{"compound": "amorphous In-Ga mixed oxide with a molar In-to-Ga ratio of 2:1", "system": "14 O atoms (those within 4 Å of the defect) at an O vacancy (charge 0; the missing O was bonded to 1 In and 2 Ga; nearest metals In at 1.8 Å, Ga at 1.8 Å, Ga at 2.7 Å, Ga at 3.0 Å and In at 3.6 Å)", "method": "r2SCAN", "remark": "not checked against measurements; a learned potential made the glass; the structure isn't a minimum in HSE06; it may ionize in a larger cell", "mean initial-state ΔE_B(O 1s) relative to the same atoms with no defect [eV]": 0.01}
{"compound": "amorphous Ga-Zn mixed oxide with a molar Ga-to-Zn ratio of 1:5", "system": "14 O atoms (those within 4 Å of the defect) at an O vacancy with one H 2.1 Å away (charge -1; as H on metal; the missing O was bonded to 1 Ga and 2 Zn; the metals nearest to the vacant site are Ga at 1.4 Å, Zn at 1.7 Å, Zn at 1.7 Å, Zn at 2.9 Å and Ga at 3.2 Å)", "method": "r2SCAN", "remark": "not checked against measurements; a learned potential made the glass; metals trap two of the electrons, and in HSE06 such forms are almost never as stable as charge +1; without the cell's charged background, about 0.2 eV higher per unit of positive charge", "mean initial-state ΔE_B(O 1s) relative to the same atoms with no defect [eV]": -0.17}